Calculated properties

Calculations on the etch step (*O)3Si(NH2) + H2O(g) → (*O)2Si(NH2)(OH) + *OH (H2O breaking the Si-O back bond) on (101) surface of α-cristobalite SiO$_2$ with a single-silanol density of 4.9 nm⁻² (1.63 nm² cell) with HSE06-D3(BJ)//r2SCAN+rVV10 (remark: r2SCAN+rVV10 missed its lab check on barriers) yield an energy barrier from the adsorbed reactants to the transition state of 1.67 eV, an E(TS) − E(separated reactants) of 1.10 eV and a backward barrier of 0.56 eV. With r2SCAN+rVV10, we obtain for the reaction N-H* + PH3 → N-PH2* + H2 on a-Si$_2$N$_2$O with NH$_2$, OH and NH surface densities of 1.7, 3.4 and 3.4 nm⁻² (1.18 nm² cell) (remark: this method missed its lab check on barriers; its edge-sharing tetrahedra may be unusually reactive; one patch of a glass that a learned potential made; the slab has a lower form) an E$_a$ from the adsorbed state of 2.38 eV and an apparent barrier (transition state vs. separated reactants) of 2.04 eV. With ωB97M-V//r2SCAN+rVV10, we obtain for the reaction H* + H* → H2(g) (recombinative desorption) at neighbouring atoms of two dimers in one row (Si-H and Si-H) on H-terminated Si(001)-(2×1) with one C atom in the nearest equivalent surface site not bonded to the reaction site (2.36 nm² cell) (remark: r2SCAN+rVV10 missed its lab check on barriers) an activation energy of 2.89 eV, a backward barrier from the adsorbed products of 0.26 eV and an overall reaction barrier, maximum energy rise from any state to a subsequent state, including product desorption of 2.89 eV. Calculations on the reaction SiH2Cl2(g) → SiH2Cl* + Cl* (dissociative adsorption) at the two atoms of one dimer (bare Si and bare Si) on otherwise chlorine-terminated Si(001) 2x1 surface (2.36 nm² cell) with HSE06-D3(BJ)//r2SCAN+rVV10 (remark: r2SCAN+rVV10 missed its lab check on barriers) yield an activation barrier from the adsorbed state of 0.14 eV, an apparent activation energy (TS relative to the separated reactants) of -0.69 eV, a reverse activation barrier E$_a$(rev) of 1.76 eV and an overall kinetic barrier (largest cumulative energy climb between any state and a later one) of 0.14 eV. With rev-vdW-DF2//r2SCAN+rVV10, we obtain for the reaction MoCl5 → MoCl4* + Cl* at a full inhibitor layer of imidazole (bound by imidazole → C3H3N2* + ½ H2; 5.9 per nm²) on bare Mo(110) (1.54 nm² cell) (remark: not checked against measurements; the adsorbed precursor is ionized, so this holds only at about one per cell) an E$_a$ from the adsorbed state of 1.73 eV. With HSE06-D3(BJ)//r2SCAN+rVV10, we obtain for the etch step (*Ge)(*Si)SiCl2 → the surface without it + SiCl2(g) (SiCl2 leaving; once the site has reacted with 1 HCl) on Si$_{0.5}$Ge$_{0.5}$(100) (2×1) reconstruction with one Cl on each atom of the dimers (1.22 nm² cell) (remark: r2SCAN+rVV10 missed its lab check on barriers; a lower path may exist; includes the strain of a crowded layer; one random arrangement of the alloy; the saddle may be that of another motion) an activation energy of 2.27 eV and an overall activation energy with desorption included, taken as the largest climb from any state to a later one of 3.16 eV. With HSE06-D3(BJ)//r2SCAN+rVV10, we obtain for the reaction O-H* + MoO2Br2 → O-MoOBr2(OH)* on Cu$_2$O(100) with bridging OH at an areal density of 5.6/nm², standing in for copper's native oxide (1.43 nm² cell) (remark: r2SCAN+rVV10 missed its lab check on barriers; an electron probably moves on adsorption) an E$_a$ from the adsorbed state of 1.32 eV. Calculations on the reaction O-H* + InMe3 → O-InMe2* + CH4 (first ligand exchange) on anatase TiO$_2$(001) with a terminal hydroxyl coverage of 4.7 OH/nm² (1.28 nm² cell) with rev-vdW-DF2//r2SCAN+rVV10 (remark: r2SCAN+rVV10 missed its lab check on barriers) yield an activation barrier from the adsorbed state of 0.32 eV and an apparent activation energy (TS relative to the separated reactants) of -0.44 eV. Calculations on the reaction Ru(chd)(CO)3 → Ru(chd)(CO)2* + CO* (Ru(chd)(CO)3 = tricarbonyl(1,3-cyclohexadiene)ruthenium) at a full inhibitor layer of pyridine (bound by pyridine → C5H4N* + ½ H2; 4.5 per nm²) on bare TiN(100) surface (1.78 nm² cell) with r2SCAN+rVV10 (remark: not checked against measurements; a higher saddle may lie on the way; from a constrained structure, not a true saddle; its electronic state is in doubt) yield an E$_a$ from the adsorbed state of 2.23 eV. With ωB97M-V//r2SCAN+rVV10, we obtain for the reaction Ru(dmbd)(CO)3 → RuC9H10O3(NH2)* (in which the surface's Si-N bond parts, with what it took from the surface in brackets; Ru(dmbd)(CO)3 = tricarbonyl(2,3-dimethylbutadiene)ruthenium) on a-Si$_3$N$_4$ with 4.3 NH$_2$/nm² and 4.3 NH/nm² (1.16 nm² cell) (remark: r2SCAN+rVV10 missed its lab check on barriers; its edge-sharing tetrahedra may be unusually reactive; one patch of a glass that a learned potential made; the slab has a lower form) an E$_a$ from the adsorbed state of 1.91 eV and an apparent barrier (transition state vs. separated reactants) of 1.07 eV. With r2SCAN+rVV10, we obtain for the reaction SiMe3(NMe2) → C5H14NSi* + H* (by C-H scission; SiMe3(NMe2) = (dimethylamino)trimethylsilane) on clean ruthenium (10-10) surface (0.92 nm² cell) (remark: this method missed its lab check on barriers; r2SCAN+rVV10's magnetism here may be an artefact) an E$_a$ from the adsorbed state of 0.39 eV and an apparent barrier (transition state vs. separated reactants) of -1.48 eV. With rev-vdW-DF2//r2SCAN+rVV10, we obtain for the reaction Si3H8(g) + H* → SiH3* + Si2H6(g) (exchange with a surface group; the molecule's Si atom gives one of its own H atoms to the leaving group, and takes the surface's) at a surface Si atom on H-terminated Si$_{0.75}$Ge$_{0.25}$(001)-(2×1), pseudomorphically strained to Si (−1.0%) (2.36 nm² cell) (remark: not checked against measurements; one random arrangement of the alloy) an activation barrier from the adsorbed state of 1.80 eV, an apparent activation energy (TS relative to the separated reactants) of 1.35 eV, a backward barrier from the adsorbed products of 1.86 eV and an overall reaction barrier, maximum energy rise from any state to a subsequent state, including product desorption of 1.80 eV.